Computed values

LAK on r2SCAN geometries gives an O atom (bonded to 3 Ga; 3.00 Å from the defect) at interstitial H (charge +1; as a hydroxyl; nearest metals Ga at 2.4 Å, Ga at 2.4 Å, Ga at 2.8 Å, Ga at 3.0 Å and Ga at 3.3 Å) in amorphous Ga2O3 (a-Ga2O3) (remark: such values missed their lab check; a learned potential made the glass) a ¹⁷O QCC (C_Q) of 5.84 MHz. LAK on r2SCAN geometries gives an O atom (bonded to 1 In, 1 Ga and 1 Zn; 3.73 Å from the defect) at interstitial H (charge -1; as H on metal; nearest metals In at 1.8 Å, In at 2.2 Å, Zn at 2.4 Å, Ga at 3.1 Å and Ga at 3.3 Å) in amorphous InGaZnO4 (remark: such values missed their lab check; a learned potential made the glass; usually not the lowest form at this charge; includes a lasting rearrangement of the glass) a ¹⁷O QCC (C_Q) of -3.07 MHz. HSE06 on r2SCAN geometries gives an O atom (bonded to 1 Ga and 2 Zn; 3.04 Å from the defect) at an O vacancy (charge 0; the missing O was bonded to 2 Ga and 2 Zn; nearest metals Ga at 1.5 Å, Zn at 1.5 Å, Ga at 1.9 Å, Zn at 2.9 Å and Ga at 3.5 Å) in amorphous ternary oxide containing gallium and zinc in a mole ratio of 1 to 2 (remark: such values missed their lab check; a learned potential made the glass) a ¹⁷O QCC (C_Q) of 3.47 MHz. LAK on r2SCAN geometries predicts that an O atom (bonded to 2 In and 2 Zn at 2.01 to 2.24 Å) in amorphous phase of In-Ga-Zn-O with 2:1:3 cation stoichiometry (defect-free, melt-quenched sample 3) (remark: such values missed their lab check; a learned potential made the glass) has a ¹⁷O QCC (C_Q) of 2.98 MHz. LAK on r2SCAN geometries predicts that an O atom (bonded to 1 In, 1 Ga and 1 Zn at 1.88 to 2.11 Å) in amorphous phase of In-Ga-Zn-O with 3:2:1 cation stoichiometry (defect-free, melt-quenched sample 3) (remark: such values missed their lab check; a learned potential made the glass) has a ¹⁷O QCC (C_Q) of 2.46 MHz. r²SCAN gives an O atom (bonded to 1 Ga and 3 Zn; 2.86 Å from the defect) at an O vacancy holding two H (charge +2; as one H on metal and a hydroxyl; the missing O was bonded to 1 Ga and 3 Zn; nearest metals Ga at 1.7 Å, Zn at 2.1 Å, Zn at 2.1 Å, Zn at 2.3 Å and Zn at 3.4 Å) in amorphous ternary oxide containing gallium and zinc in a mole ratio of 1 to 5 (remark: such values missed their lab check; a learned potential made the glass) a ¹⁷O QCC (C_Q) of 3.07 MHz and a quadrupolar asymmetry parameter η_Q of 0.21. r2SCAN with semicore states gives an O atom (bonded to 1 In and 2 Ga at 1.86 to 2.23 Å) in amorphous phase of In-Ga-Zn-O with 2:3:1 cation stoichiometry (defect-free, melt-quenched sample 6) (remark: such values missed their lab check; a learned potential made the glass) a ¹⁷O QCC (C_Q) of 5.21 MHz. HSE06 on r2SCAN geometries gives an O atom (bonded to 2 In and 1 Ga; 3.64 Å from the defect) at an O vacancy holding two H (charge 0; as two H on metals; the missing O was bonded to 2 In and 2 Ga; nearest metals Ga at 1.8 Å, In at 2.3 Å, Ga at 2.5 Å, In at 2.6 Å and Ga at 3.5 Å) in amorphous In-Ga oxide (In:Ga = 3:1) (remark: such values missed their lab check; a learned potential made the glass) a ¹⁷O QCC (C_Q) of 5.59 MHz. r²SCAN gives an O atom (bonded to 4 In; 2.41 Å from the defect) at interstitial H (charge -1; as H on metal; nearest metals Ga at 1.8 Å, In at 2.0 Å, In at 2.7 Å, Ga at 3.2 Å and In at 3.4 Å) in amorphous ternary oxide containing indium and gallium in a mole ratio of 1 to 2 (remark: such values missed their lab check; a learned potential made the glass; usually not the lowest form at this charge; the sign means little, as η is near 1) a ¹⁷O QCC (C_Q) of -2.24 MHz and a quadrupolar asymmetry parameter η_Q of 0.96. r²SCAN gives an O atom (bonded to 4 In; 3.34 Å from the defect) at an O vacancy (charge 0; the missing O was bonded to 4 In; nearest metals In at 1.8 Å, In at 2.1 Å, In at 2.3 Å, In at 2.7 Å and Ga at 3.7 Å) in amorphous ternary oxide containing indium and gallium in a mole ratio of 2 to 1 (remark: such values missed their lab check; a learned potential made the glass) a ¹⁷O QCC (C_Q) of 2.27 MHz and a quadrupolar asymmetry parameter η_Q of 0.86. r²SCAN gives an O atom (bonded to 2 Ga and 1 Zn; 2.85 Å from the defect) at interstitial H (charge -1; as a hydroxyl; nearest metals Ga at 2.4 Å, Zn at 2.6 Å, Zn at 2.7 Å, Zn at 3.1 Å and Ga at 3.2 Å) in amorphous ternary oxide containing gallium and zinc in a mole ratio of 2 to 1 (remark: such values missed their lab check; a learned potential made the glass; metals trap two of the electrons; the sign means little, as η is near 1) a ¹⁷O QCC (C_Q) of 4.88 MHz and a quadrupolar asymmetry parameter η_Q of 0.90. r2SCAN with semicore states gives an O atom (bonded to 1 In and 3 Zn at 1.96 to 2.25 Å) in amorphous ternary oxide containing indium and zinc in a mole ratio of 1 to 5 (defect-free, melt-quenched sample 4) (remark: such values missed their lab check; a learned potential made the glass) a ¹⁷O QCC (C_Q) of -1.81 MHz. r2SCAN with semicore states predicts that an O atom (bonded to 3 In and 1 Zn at 2.01 to 2.22 Å) in amorphous ternary oxide containing indium and zinc in a mole ratio of 5 to 1 (defect-free, melt-quenched sample 7) (remark: such values missed their lab check; a learned potential made the glass) has a ¹⁷O QCC (C_Q) of -1.97 MHz. LAK on r2SCAN geometries predicts that an O atom (bonded to 3 Ga; 3.64 Å from the defect) at an O vacancy (charge +2; the missing O was bonded to 3 Ga; nearest metals Ga at 1.8 Å, Ga at 2.4 Å, Ga at 2.6 Å, Ga at 2.9 Å and Ga at 3.3 Å) in amorphous ternary oxide containing gallium and zinc in a mole ratio of 5 to 1 (remark: such values missed their lab check; a learned potential made the glass; includes a lasting rearrangement of the glass) has a ¹⁷O QCC (C_Q) of 5.60 MHz. LAK on r2SCAN geometries gives an O atom (bonded to 2 In, 1 Ga and 1 Zn; 3.82 Å from the defect) at interstitial H (charge -1; as a hydroxyl; nearest metals Zn at 2.6 Å, In at 2.8 Å, Ga at 2.8 Å, In at 2.8 Å and Zn at 2.9 Å) in amorphous phase of In-Ga-Zn-O with 3:1:2 cation stoichiometry (remark: such values missed their lab check; a learned potential made the glass; it may ionize in a larger cell; metals trap two of the electrons, and in HSE06 such forms are almost never as stable as charge +1) a ¹⁷O QCC (C_Q) of 4.21 MHz. LAK on r2SCAN geometries gives an O atom (bonded to 2 Ga and 1 Zn at 1.80 to 1.95 Å) in amorphous Ga-Zn oxide (Ga:Zn = 1:1) (defect-free, quenched sample 3) (remark: such values missed their lab check; a learned potential made the glass) a ¹⁷O QCC (C_Q) of 4.77 MHz.